Simulation summary

Q: What does RPBE//rev-vdW-DF2 give for the reaction Ni(CH2CHCH2)(Cp)* → Ni(Cp)* + CH2CHCH2* on Ni/Si-terminated NiSi(111) precovered with 3.5 CH3 per nm² (slab area 1.16 × 10⁻¹⁴ cm² per cell) (remark: the layer rearranges into a higher form than its reference, and a lower one may exist; DFT didn't follow the whole path; the reactant is unbound in this method, so this means little)?
A: The activation energy from the adsorbed reactant is 0.54 eV.

Task: estimate the r²SCAN+rVV10 result for the band of the antisymmetric deformation of CH3 bonded to N (the lower in wavenumber of 2 such; one mode per cell) at the reacting site after the step SiMe3(NMe2) → SiMe3* + NMe2* on bare Cu(111) surface (computational cell 0.9 nm² in area) (remark: such values missed their lab check in r2SCAN+rVV10; the product may have lower forms).
Answer: harmonic wavenumber 1406 cm⁻¹ and harmonic wavenumber with deuterium substituted for hydrogen 1009 cm⁻¹

Task: estimate the PBEsol on r²SCAN geometries result for indium diffusion by exchange with a vacancy in molybdenum silicide MoSi2 (I4/mmm) (replacing silicon, with a silicon-site vacancy as its partner) (remark: the same calculation in r2SCAN missed its lab check; may not be converged with the cell's size).
Answer: diffusion activation energy at constant vacancy concentration 0.59 eV

Task: estimate the r²SCAN molecular dynamics result for the recoil ejection of HfBr from the surface of rearranged form of bare monoclinic HfO2(001), then modified (O replaced by 2 Br: 2.8 per nm²) (kick along the outward normal to the group HfBr as a whole, which has 3 Hf-O and 1 Hf-Br bonds to the surface and whose Hf lies 2.47 Å below the highest atom, 1.06 nm² cell at 0 K, one trajectory after a recoil of 15.04 eV, the departing fragment being the kicked atoms with any ligands that hung on them, less any that have broken away) (remark: may be off, as the trajectory didn't conserve energy well).
Answer: magnetization inside the outgoing fragment's atomic spheres at 190.48 fs 0.00 Bohr magnetons

Q: What does LAK on r²SCAN geometries give for an In atom (bonded to 6 O at 2.07 to 2.34 Å) in amorphous In-Ga-Zn-O (In:Ga:Zn = 5:1:6) (non-defective cell, melt-quench realization 7) (remark: such values missed their lab check, which had only other elements; a learned potential made the glass)?
A: The C_Q(¹¹⁵In) is 185 MHz.

Task: estimate the DD-PBE0 on HSE06 geometries result for a nearest-neighbor Si(Ga)–V(P) pair in zincblende GaP (F-43m) (charge -1, spin 1/2, about C1 symmetry, nucleus: Ga with 4 P at 2.35 to 2.37 Å, 4.0 Å from the atom with the most spin) (remark: a lower, rearranged state exists; the isotropic part lacks core polarization).
Answer: A_iso(⁶⁹Ga) 103 MHz and ⁶⁹Ga anisotropic hyperfine parameter b (A∥ = a + 2b) 6.07 MHz

Q: What does r2SCAN give for a Zn atom (bonded to 4 O; 2.78 Å from the defect) at interstitial H (charge -1; as H on metal; nearest metals Zn at 1.7 Å, In at 1.8 Å, Zn at 2.8 Å, Ga at 3.1 Å and In at 3.2 Å) in amorphous In-Ga-Zn oxide (In:Ga:Zn = 3:1:1) (remark: such values missed their lab check; a learned potential made the glass; usually not the lowest form at this charge)?
A: The ⁶⁷Zn C_Q is 34.0 MHz and the electric-field-gradient (EFG) asymmetry η is 0.41.

Q: What does ωB97M-V//r²SCAN+rVV10 give for the reaction SiH3* + H* → SiH2* + H2(g) (elimination from an adsorbed fragment; the group's H leaves with the other site's H) at an atom of a step's edge and a top atom bonded to it (C-SiH3 and Si-H) on otherwise H-passivated 4H-SiC(0001) surface with bilayer-high steps (slab model with a 2.62 nm² lateral cell) (remark: not checked against measurements)?
A: The energy change of reaction, final state = separated products is 2.02 eV, the reaction energy, final state = products on the surface before desorption is 1.97 eV and the desorption energy of the gaseous product is 0.05 eV.

Task: estimate the r²SCAN+rVV10 on rescaled rev-vdW-DF2 geometries result for Zr substituting for one N atom 4.3 Å below the (100) surface of TiN (optimized geometry has Zr off its nominal site) (remark: the same calculation in rev-vdW-DF2 missed its lab check on pure metals).
Answer: ΔE_sub for Zr replacing N, bulk Zr and gas-phase NH3 − 3/2 H2 references 11.70 eV

Q: What does transition-state theory with Eckart tunneling on r²SCAN-D4//ωB97X-D3(BJ) give for the gas-phase formation of W(CH3O)Br4 and HBr from WBr5 and CH3OH by protonolysis (remark: the same calculation in ωB97M-V missed its lab check on rates; strong spin-orbit coupling is left out)?
A: The log10 k at 100 °C (high-pressure limit, k in cm³ molecule⁻¹ s⁻¹) is -13.1, the log10 k at 200 °C (high-pressure limit, k in cm³ molecule⁻¹ s⁻¹) is -13.4, the log10 k at 300 °C (high-pressure limit, k in cm³ molecule⁻¹ s⁻¹) is -13.6 and the log10 k at 400 °C (high-pressure limit, k in cm³ molecule⁻¹ s⁻¹) is -13.7.

Task: estimate the binary-encounter-Bethe (BEB) theory on Hartree-Fock orbitals with an ωB97M-V threshold result for gaseous VCl3(NEt2) (name: trichloro(diethylamido)vanadium) (remark: not checked against measurements; its ionization threshold is unsure).
Answer: Maxwell-averaged electron ionisation rate coefficient ⟨σv⟩ at Te = 2 eV 3.8e-16 m³/s, Maxwell-averaged electron ionisation rate coefficient ⟨σv⟩ at Te = 3 eV 3.6e-15 m³/s, Maxwell-averaged electron ionisation rate coefficient ⟨σv⟩ at Te = 5 eV 2.6e-14 m³/s and Maxwell-averaged electron ionisation rate coefficient ⟨σv⟩ at Te = 10 eV 1.5e-13 m³/s

Task: estimate the G0W0@ωB97X-D3(BJ)//ωB97X-D3(BJ) result for gaseous Co(OH) (name: hydroxocobalt) (remark: not checked against measurements; spin-contaminated).
Answer: vertical ionization energy from occupied level 13 (counted from the HOMO, degenerate levels as one) 15.1 eV, vertical ionization energy from occupied level 14 (counted from the HOMO, degenerate levels as one) 15.4 eV and vertical ionization energy from occupied level 15 (counted from the HOMO, degenerate levels as one) 29.0 eV